Computed values

1. β-Si3N4(0001) with 6.0 OH and 6.0 NH per nm², recoil ejection of NH from the surface, kick along the outward normal to the group NH as a whole, which has 2 N-Si bonds to the surface and whose N lies 1.35 Å below the highest atom, 1.50 nm² cell at 0 K, one trajectory after a recoil of 11.47 eV: r2SCAN molecular dynamics restoring force on NH at 4.56 fs 5.79 eV/Å, restoring force on NH at 9.79 fs 5.79 eV/Å, restoring force on NH at 16.07 fs 3.82 eV/Å, restoring force on NH at 22.98 fs 2.61 eV/Å, restoring force on NH at 33.28 fs 1.35 eV/Å, restoring force on NH at 45.3 fs 0.67 eV/Å